V3Mo3Sb2 (R32), (10-10) surface, 4.1 Å film; DFT (PBEsol); DOS near E_F (about ±0.2 eV): 0.868 states/eV per atom
monoclinic MnSc2Mg2S6 (110) (C2/m), 15.7-Å-thick slab; r2SCAN meta-GGA; ionization potential: 5.31 eV
CsAcS2 (R-3m), (11-20) surface, 4.4 Å film; HSE06 hybrid DFT; calculated bandgap energy: 3.41 eV
orthorhombic CdMg3O4 (Pmn2_1), calcium-on-magnesium substitution (Ca_{Mg}) (site 2 of 2), 1-in-12 replacement; B1WC; calculated largest spacing between adjacent energy levels near the Fermi level: 3.437 eV; calculated HOMO-LUMO energy gap ΔE_HL: 3.437 eV
HfAsP (P4/nmm), (100) surface, 3.6 Å film; HISS (remark: doubtful: it includes the strain energy of another functional's geometry); surface energy per unit area: 0.79 J/m^2
orthorhombic CoC4N2H4Cl2 (Cmmm), two-dimensional (2D) nanosheet, 3 monolayers; r2SCAN+rVV10 (remark: doubtful: the cells may be in different spin or electronic states, so their differences needn't come from the stated change); ionization potential: 5.30 eV
monoclinic MoWS2Te2 (Pm), two-dimensional (2D) nanosheet, 3 monolayers; r2SCAN+rVV10; mean NN distance: 2.507 angstrom; z_max − z_min of the atomic positions: 17.63 angstrom; average interlayer distance d: 6.883 angstrom
orthorhombic ZnCu2Au (110) (Pmm2), 10.8-Å-thick slab; HSE06 hybrid DFT; DOS near E_F (about ±0.2 eV): 0.278 states/eV per atom
Nb3Te4 (P63/m), Mo substituting for Nb, 1 in 12; r2SCAN+D3(BJ); DOS near E_F (about ±0.4 eV): 0.382 states/eV per atom
cubic neptunium dodecaboride (NpB12) (Fm-3m), (001) slab, 7.4-Å-thick slab; PBEsol+SOC (remark: doubtful); surface energy per unit area: 4.15 J/m^2
orthorhombic Rh3MgB (Amm2), neutral missing magnesium atom (v_{Mg}), 30-atom simulation cell, with respect to the elemental phases; MACE-MPA-0 (machine-learned potential); formation energy E_f: 2.33 eV
monoclinic Ag8SbAs2 (C2/m); r2SCAN meta-GGA; calculated bandgap energy: 0.00 eV